Simulation summary

Compound  Space group  System  Method  Remark  Result
Si(110), with one H on each top Si atom  -  O atom (bonded to Ru, and to Si of the surface; one of 2 alike) of intact adsorbed RuO4, coverage 0.80 per nm²  r2SCAN ΔSCF on r2SCAN+rVV10 geometries  not checked against measurements; at best metastable, as a reacted form is lower; a bond of the surface opens  ΔBE_initial(O 1s) vs. O bonded to Ru in RuO<sub>4</sub>(g) -1.93 eV
single Si_Ti antisite defect at 0.8 Å depth below the Si/Ti-terminated (210) surface of TiSi  -  axes b < c < a  RPBE on rescaled rev-vdW-DF2 geometries  the same calculation in rev-vdW-DF2 missed its lab check on pure metals  substitution energy of Si for Ti relative to bulk Si and bulk Ti 2.80 eV; E<sub>seg</sub> (vs. equivalent site 5.1 Å deep, negative when this site is preferred) -1.01 eV
unsupported 8-cation-layer Hf<sub>0.5</sub>Zr<sub>0.5</sub>O<sub>2</sub> (011) slab cleaved from the monoclinic P21/c phase  -  Hf and Zr in alternate planes, with 1 × (O added as a peroxide) on each face per 38 Å² cell  HSE06 on r2SCAN+rVV10 geometries  not checked against measurements; the k-mesh can miss a band edge  electron affinity (EA) from the bulk conduction band minimum, higher-vacuum-level face 3.01 eV; EA (bulk band edge, lower-vacuum-level surface) 2.85 eV
amorphous indium zinc oxide with an atomic In:Zn ratio of 5:1  -  In atom (bonded to 5 O; 3.51 Å from the defect) at interstitial H (charge -1; as H on metal; nearest metals In at 1.9 Å, In at 2.0 Å, Zn at 2.7 Å, In at 2.9 Å and In at 3.5 Å)  HSE06 on r2SCAN geometries  such values missed their lab check, which had only other elements; a learned potential made the glass; usually not the lowest form at this charge; includes a lasting rearrangement of the glass; the sign means little, as η is near 1  ¹¹⁵In quadrupolar coupling constant C_Q -102 MHz
rutile germanium dioxide  -  defect pair of an Al atom occupying a Ge lattice site and a F atom occupying an O lattice site (Al<sub>Ge</sub>–F<sub>O</sub>), in its lowest form at each charge  HSE06  not checked against measurements  defect relaxation volume for q = 0 0.8 Å³; slope of the defect formation energy versus biaxial strain in the (001) plane (tensile positive) for charge state 0 -32 meV/%; ∂E<sub>form</sub>/∂ε for [100] uniaxial loading with free lateral relaxation, tensile strain positive, charge 0 -9 meV/%
fcc Ir(111)/hcp Ru(0001)/fcc Ir(111) junction with 7 atomic layers of Ru  -  listed from the bottom up, strained by up to 0.4%, close-packed rows parallel, the two leads twinned  r2SCAN  an idealized interface  interfacial separation between Ru and the overlying Ir 2.17 angstrom; closest Ru–Ir contact distance between the Ru and the overlying Ir 2.68 angstrom
an O vacancy in amorphous In-Si oxide (In:Si = 14:1)  -  Fermi level at the conduction band minimum, against ½O2  HSE06 (relaxed in HSE06)  a learned potential made the glass; not checked against measurements  site-to-site variation (standard deviation) of ΔH<sub>f</sub> for the defect with charge +2 0.72 eV
Co substitution at W paired with a neighbouring H adatom, free-standing 2D 2H-WSe<sub>2</sub>  -  -  r2SCAN+rVV10  such values missed their lab check  (+/0) donor level above the valence band 0.18 eV; (+/0) donor level below the conduction band 1.52 eV; ε(+1/0) vs. vacuum -5.17 eV; (0/-) acceptor level above the valence band 1.16 eV; (0/-) acceptor level below the conduction band 0.54 eV; ε(0/-1) vs. vacuum -4.18 eV
Al1 Sc1  Pm-3m, no. 221  Ca atom occupying a Sc lattice site (Ca<sub>Sc</sub>)  PBEsol on r2SCAN geometries  not checked against measurements  solution energy of Ca relative to bulk Ca and bulk Sc 0.83 eV
hydrolytic cleavage of the germanium–oxygen bond of the GeO<sub>2</sub> model compound Ge(OH)<sub>3</sub>-OGe(OH)<sub>3</sub> by H2O in an aqueous medium  -  1 further explicit water, in pure water, associative path  PBE0-D3(BJ)/SMD//B3LYP-D4  this method missed its lab check  ΔG(separated reactants → reactant complex) at 25 °C 5.1 kJ/mol; ΔG(separated reactants → intermediate adduct) at 25 °C 32.1 kJ/mol; free energy at 25 °C of the transition state TS2 for Ge–O cleavage with 2-fold H transfer relative to the reactants at infinite separation 68.4 kJ/mol; Gibbs free energy of the product complex relative to the separated reactants at 25 °C 11.6 kJ/mol
clean GaN(10-10) slab  -  C atom (in C5HF6O2; bonded to 3 F and C; C-F 1.31 to 1.47 Å, C-C 1.50 Å) of reacted hexafluoroacetylacetone (enol) (split into C5HF6O2 (on Ga and N) and H (on N)), coverage 1.01 per nm²  PBEsol ΔSCF on r2SCAN+rVV10 geometries  its lab check passed, but had no case like this; other products may be lower; less sure, as electrons probably drifted into a level that the hole pulls down  C 1s binding energy (referenced to the vacuum level of the adsorbate-free surface, calibrated to one measured line) 297.15 eV
indium interstitial near the heterointerface of an amorphous Al<sub>2</sub>O<sub>3</sub> film on amorphous InGaZn<sub>4</sub>O<sub>7</sub>  -  4.6 Å into the amorphous Al2O3 from interface 1, bonded to 5 O at charge +3, bonded to 1 Al + 3 O at charge +1  HSE06  one site in one model; one charge is only metastable; includes a wider rearrangement of the stack; not converged with the cell's size; this method missed its lab check  +3/+2 trap level above the valence band edge of amorphous InGaZn<sub>4</sub>O<sub>7</sub> 3.57 eV; (+3/+2) charge transition level below the CBM of amorphous InGaZn<sub>4</sub>O<sub>7</sub> -1.09 eV; +3/+2 trap level above the valence band edge of amorphous Al<sub>2</sub>O<sub>3</sub> 3.68 eV; (+3/+2) charge transition level below the CBM of amorphous Al<sub>2</sub>O<sub>3</sub> 1.76 eV; +3/+1 trap level above the valence band edge of amorphous InGaZn<sub>4</sub>O<sub>7</sub> 2.85 eV; (+3/+1) charge transition level below the CBM of amorphous InGaZn<sub>4</sub>O<sub>7</sub> -0.38 eV
Rh_i in amorphous Sc<sub>2</sub>O<sub>3</sub>  -  charge +1, Fermi level at mid-gap, mean over cells' lowest sites  r2SCAN  not checked against measurements; a learned potential made the glass; the glass settled further in some cells  solution energy referenced to bulk Rh 1.93 eV; solution energy relative to a free Rh atom -3.48 eV
amorphous In-Ga-Zn-O (In:Ga:Zn = 5:1:3)  -  O atom (bonded to 2 In, 1 Ga and 1 Zn; 2.86 Å from the defect) at interstitial H (charge -1; as a hydroxyl; nearest metals Ga at 2.3 Å, Zn at 2.4 Å, In at 2.7 Å, Zn at 2.8 Å and In at 2.9 Å)  LAK on r2SCAN geometries  such values missed their lab check; a learned potential made the glass; it may ionize in a larger cell; metals trap two of the electrons, and in HSE06 such forms are almost never as stable as charge +1; includes a lasting rearrangement of the glass  C_Q (e²qQ/h) of ¹⁷O 3.14 MHz
β-gallium oxide  C2/m, no. 12  Nb atom occupying a Ga lattice site (Nb<sub>Ga</sub>), charge +1, spin 1/2, on the Ga site with 6 O at a mean 2.00 Å, about Cs symmetry, nucleus: Ga with 4 O at 1.82 to 1.90 Å, 3.38 Å from the atom with the most spin  DD-PBE0 on HSE06 geometries  the isotropic part lacks core polarization  ⁶⁹Ga isotropic hyperfine coupling 5.47 MHz; dipolar hyperfine coupling T(⁶⁹Ga) (A∥ = A<sub>iso</sub> + 2T) 0.53 MHz
amorphous InGaZnO4 with 6.9 OH per nm²  -  band of the bend of OH bonded to In and Zn (the higher in wavenumber of 2 such; one mode per cell) at the reacting site after the step O-H* + O-SiH2(NHtBu)* → (O)2SiH2* + tBuNH2 (earlier: SiH2(NHtBu)2 binds at O-H and loses NHtBu as tBuNH2), 1.2 nm² cell  r2SCAN+rVV10  not checked against measurements; one small patch, and a learned potential made the glass; the product may have lower forms  IR intensity per cell from the dynamic dipole normal to the surface 1.0 km/mol